Q: What does MACE-MPA-0 (machine-learned potential) give for Sr3Ge2O7 in I4/mmm?
A: The volume is 12.6 A^3/atom.